{"compound": "P41212 MgAs4(103) on F-43m ZnS(110)", "method": "r2SCAN+rVV10", "work of separation [J/m²]": 0.659, "shortest distance across [Å]": 2.38, "interface dipole [eV]": 0.170}
{"compound": "monoclinic BiVO4(110) with a tetragonal Cs2HgO2(101) overlayer", "method": "r2SCAN+rVV10", "work of separation [J/m²]": 0.468, "shortest distance across [Å]": 2.15, "interface dipole [eV]": -1.77}
{"compound": "trigonal SrMg2As2(0001) with a cubic Cs2SnCl6(111) overlayer", "method": "r2SCAN+rVV10", "work of separation [J/m²]": 0.440, "shortest distance across [Å]": 2.45, "interface dipole [eV]": 0.838}
{"compound": "cubic TaN(100) with a rhombohedral PdCoO2(01-15) overlayer", "method": "r2SCAN+rVV10", "work of separation [J/m²]": 3.02, "shortest distance across [Å]": 1.93, "contact potential [eV]": 1.10}
{"compound": "orthorhombic GdGaO3(001) with an orthorhombic LaGaO3(100) overlayer", "method": "r2SCAN+rVV10", "work of separation [J/m²]": 3.25, "shortest distance across [Å]": 1.96, "interface dipole [eV]": -0.105}
{"compound": "Pnnm PtGe2(010) on P63/m Si3N4(10-10)", "method": "r2SCAN+rVV10", "remark": "this method failed a lab check: work of separation", "work of separation [J/m²]": 1.80}
{"compound": "rhombohedral Sb2Te2Se(0001) with a tetragonal ThSiO4(100) overlayer", "method": "r2SCAN+rVV10", "work of separation [J/m²]": 0.379, "shortest distance across [Å]": 3.07, "interface dipole [eV]": 0.223}
{"compound": "hexagonal CaIn2P2(10-12) with an orthorhombic BaCu2Se2(001) overlayer", "method": "r2SCAN+rVV10", "work of separation [J/m²]": 1.75, "shortest distance across [Å]": 2.22, "interface dipole [eV]": 0.343}
{"compound": "cubic BeSe(110) with a hexagonal MoSe2(0001) overlayer", "method": "r2SCAN+rVV10", "work of separation [J/m²]": 0.232, "shortest distance across [Å]": 3.47, "interface dipole [eV]": 0.0665}
{"compound": "hexagonal WSe2(0001) with a cubic SrCl2(111) overlayer", "method": "r2SCAN+rVV10", "work of separation [J/m²]": 0.200, "shortest distance across [Å]": 3.43, "interface dipole [eV]": 0.0913}
{"compound": "I4/mmm Ca4Bi2O(001) on Fm-3m Ar(100)", "method": "r2SCAN+rVV10", "work of separation [J/m²]": 0.105, "shortest distance across [Å]": 3.13, "interface dipole [eV]": 0.512}
{"compound": "P63/mcm Ta5N6(0001) on Fd-3m PrMg2(111)", "method": "r2SCAN+rVV10", "work of separation [J/m²]": 2.54, "shortest distance across [Å]": 2.23, "contact potential [eV]": 0.687}
{"compound": "cubic BaS(100) with a cubic AlP(110) overlayer", "method": "r2SCAN+rVV10", "work of separation [J/m²]": 0.474, "shortest distance across [Å]": 2.34, "interface dipole [eV]": 1.93}
{"compound": "orthorhombic LiC(112) with a hexagonal Ti2AlC(0001) overlayer", "method": "r2SCAN+rVV10", "remark": "this method failed a lab check: work of separation", "work of separation [J/m²]": 2.62}
{"compound": "hexagonal Pt2Si3(0001) with a cubic Li(110) overlayer, fit 2", "method": "r2SCAN+rVV10", "work of separation [J/m²]": 2.32, "shortest distance across [Å]": 2.47, "contact potential [eV]": -1.01}
{"compound": "cubic PbS(111) with an orthorhombic Cu2ZnSiS4(010) overlayer", "method": "r2SCAN+rVV10", "work of separation [J/m²]": 0.237, "shortest distance across [Å]": 3.20, "interface dipole [eV]": 0.111}
{"compound": "orthorhombic LaScO3(001) with a tetragonal MnGa(001) overlayer, fit 2", "method": "r2SCAN+rVV10", "remark": "this method failed a lab check: work of separation", "work of separation [J/m²]": 1.53}
{"compound": "rhombohedral KTbS2(10-14) with a cubic Ag(110) overlayer", "method": "r2SCAN+rVV10", "remark": "this method failed a lab check: work of separation", "work of separation [J/m²]": 0.950}
{"compound": "cubic Rh2P(111) with a cubic Na(111) overlayer", "method": "r2SCAN+rVV10", "work of separation [J/m²]": 1.42, "shortest distance across [Å]": 2.85, "contact potential [eV]": -2.03}
{"compound": "rhombohedral TlBiS2(10-14) with a cubic PbTiO3(110) overlayer, fit 2", "method": "r2SCAN+rVV10", "work of separation [J/m²]": 0.798, "shortest distance across [Å]": 2.24, "interface dipole [eV]": -0.539}
{"compound": "P-4m2 AlInAs2(100) [zincblende (110)] on C2/c Li3TaO4(001), fit 2", "method": "r2SCAN+rVV10", "work of separation [J/m²]": 0.865, "shortest distance across [Å]": 1.75, "interface dipole [eV]": 1.35}
{"compound": "Fm-3m Pt(111) on Fd-3m ZrW2(111)", "method": "r2SCAN+rVV10", "work of separation [J/m²]": 6.07, "shortest distance across [Å]": 2.69, "contact potential [eV]": 0.830}
{"compound": "I4/mmm Th2N2Te(101) on Fd-3m Ge(111)", "method": "r2SCAN+rVV10", "work of separation [J/m²]": 1.10, "shortest distance across [Å]": 1.93, "interface dipole [eV]": -2.00}
{"compound": "cubic PdAs2(100) with a hexagonal Ti(0001) overlayer", "method": "r2SCAN+rVV10", "work of separation [J/m²]": 3.71, "shortest distance across [Å]": 2.43, "contact potential [eV]": -0.377}
{"compound": "Fm-3m Cu(111) on Fddd TiSi2(001), fit 2", "method": "r2SCAN+rVV10", "work of separation [J/m²]": 3.18, "shortest distance across [Å]": 2.29, "contact potential [eV]": 1.08}
{"compound": "Fm-3m NbN(100) on P-6m2 MoC(10-10)", "method": "r2SCAN+rVV10", "work of separation [J/m²]": 3.58, "shortest distance across [Å]": 2.03, "contact potential [eV]": -2.37}
{"compound": "Fm-3m Au(111) on P42/mnm SnO2(110), fit 4", "method": "r2SCAN+rVV10", "remark": "this method failed a lab check: work of separation", "work of separation [J/m²]": 1.02}
{"compound": "cubic LaS(100) with a cubic TaC(100) overlayer", "method": "r2SCAN+rVV10", "work of separation [J/m²]": 1.27, "shortest distance across [Å]": 2.68, "contact potential [eV]": 1.67}
{"compound": "P-3m1 TiSe2(0001) on F-43m CdS(110)", "method": "r2SCAN+rVV10", "remark": "this method failed a lab check: work of separation", "work of separation [J/m²]": 0.244}
{"compound": "tetragonal Si3Ge(210) [diamond structure (310)] with an orthorhombic Zr3AlN(001) overlayer", "method": "r2SCAN+rVV10", "remark": "this method failed a lab check: work of separation", "work of separation [J/m²]": 2.84}
{"compound": "cubic CaS(100) with a cubic InP(110) overlayer", "method": "r2SCAN+rVV10", "work of separation [J/m²]": 0.606, "shortest distance across [Å]": 2.81, "interface dipole [eV]": 1.56}
{"compound": "two-layer As2S3 slab", "method": "r2SCAN+rVV10", "remark": "this method failed a lab check: work of separation", "work of separation [J/m²]": 0.264}